Simulation summary

Crystal  Space group  Case  Method  Remark  Result
Y at the Cu(111)/α-Al2O3(0001) coincidence interface with Al-terminated α-Al2O3  -  1 solute per 0.72 nm², 13:4 surface unit cell match, twist angle 13.9°, Al2O3 strain -4.2% and -4.2%  DFT-r2SCAN  this method missed its lab check; an idealized interface, with no sites tried inside the Al2O3; the cell's two interfaces act on each other across the thin layer; a lower, rearranged form isn't counted; the fracture surfaces are metastable  Rice-Wang embrittlement energy per solute atom, signed negative for embrittlers and positive for cohesion enhancers, solute ending up on the Cu fracture surface 1.20 eV; work of separation with solute minus that without, per area (solute on the Cu side of the fracture) 0.27 J m⁻²
reaction Si(CH3)2(OC(CF3)(CHC(CF3)(O)))* → hfac* + Si(CH3)2* on Cu(111)  -  hfac: hexafluoroacetylacetonate  harmonic transition-state theory on r²SCAN+rVV10//rev-vdW-DF2  the same calculation in rev-vdW-DF2 missed its lab check on barriers  lg(k_fwd/s⁻¹) at 200 °C 5.4; lg(k_fwd/s⁻¹) at 300 °C 7.0; lg(k_fwd/s⁻¹) at 400 °C 8.2; log10 of the backward rate constant in site⁻¹ s⁻¹ at 300 °C and unit coverages 11.6
ordered Hf0.5Zr0.5O2  Pc, monoclinic  nearest-neighbor Mg_{Hf}–Ta_{Hf} pair, chemically ordered alloy, most stable configuration at every charge state  DFT-HSE06  not checked against measurements  ε(1-/0) − Ev 0.96 eV; pressure derivative of the (0/-1) level position above the valence-band maximum 2 meV/GPa; d[EC − ε(0/-1)]/dP 9 meV/GPa
HfC  Fm-3m  interstitial Pt  optB86b-vdW on r²SCAN geometries  not checked against measurements; it pushes an atom of C off its site  Pt defect formation energy (reference: elemental bulk Pt) 6.98 eV
initially bare Ag(100), after adsorbing 0.8 F per nm²  -  1.33 nm² cell  r²SCAN+rVV10  from a provisional projection  avg. ICOHP (Ag–Ag back bonds, intact), before modification, surface Ag binding 1 added F -0.65 eV; bond-averaged ICOHP for intact back bonds from surface Ag with 1 added F to neighboring Ag, after modification -0.61 eV
cubic Ni3Si  Pm-3m, cubic  I interstitial migration, I_Si at rest (Si ejected), p(HI) = p(H2) = 1 bar, infinite dilution, compound formation suppressed  PBEsol + harmonic transition-state theory on rescaled r²SCAN geometries and vibrations  not checked against measurements; the lowest interstitial has a host atom off its site, which may take a high barrier to reach; the whole cell distorts with the interstitial, so it may depend much on the cell's size; the small cell strains the interstitial, raising its energy; the small cell strains the saddle, raising its energy; one saddle of the network is mostly a move of host atoms, with an assumed prefactor; a lower path may have been missed; reaching this path from the most stable site may cost more  log10 permeability in atoms/(m·s) at 100 °C -110.7; log10 permeability in atoms/(m·s) at 400 °C -53.9; log10 permeability in atoms/(m·s) at 800 °C -27.5
the reaction SiBrCH3* → SiCH3* + Br* on Si-terminated HfSi(210) (axes b < c < a)  -  -  r²SCAN+rVV10//rev-vdW-DF2  not checked against measurements  reaction energy relative to isolated adsorbed species, without coadsorbate interactions 0.13 eV
zinc-blende GaP  F-43m, cubic  nearest-neighbor Cd_{Ga}–Te_{P} pair, lowest formation energy configuration for each q  DFT-r2SCAN  not checked against measurements  lowest principal elastic dipole moment at charge 0 (positive sign: defect expands the lattice) 11.4 eV; middle principal value of the elastic dipole tensor Pij at q = 0 (positive = expands the crystal) 13.8 eV; largest principal value of the elastic dipole tensor in charge state 0 (positive for lattice expansion) 13.8 eV
zinc-blende CdTe  -  Ru_{i} defect  r²SCAN+rVV10  this charge state isn't settled  Ru–Te nearest-neighbour bond length for charge +2 2.73 angstrom
the aqueous half-reaction [PtCl2(OH)4]²⁻ + 2 H⁺ + 2 e⁻ ⇌ [PtCl2(OH)2]²⁻ + 2 H2O  -  -  ωB97M-V/SMD//B3LYP-D4 with 12 explicit outer waters  the method's mean absolute error on like measurements is 0.19 V  E⁰ vs. standard hydrogen electrode 1.01 V
SiH2Cl2* → SiHCl2* + H* on the Si-terminated Mo3Si(110) surface with 3.7 PF3/nm² preadsorbed  -  surface cell area 1.35 nm²  rev-vdW-DF2  this method missed its lab check on clean surfaces' barriers; the layer rearranges into a higher form than its reference, and a lower one may exist; an adsorbed state may be short-lived  activation energy from the adsorbed reactant 0.12 eV
shorted capacitor of polar (Pca21) Hf0.5Zr0.5O2 (001) on Ti-ended TiN(111) and under Al(111)  -  8 cation planes thick, ordered alloy, rock-salt TiN and fcc Al strained to fit the film, abrupt single-domain model, polarization counted from cubic fluorite, polarized toward the top interface  HSE06 band edges on the r²SCAN+rVV10 line-up  this method missed its lab check; the top electrode is strained by up to 6.9%; an electrode reconstructed  electron SBH at the interface on the tail side of the polarization vector 1.47 eV; n-type SBH (polarization into the interface) 2.17 eV; p-type Schottky barrier with polarisation pointing away from the interface 4.32 eV; p-type Schottky barrier with polarisation pointing towards the interface 3.62 eV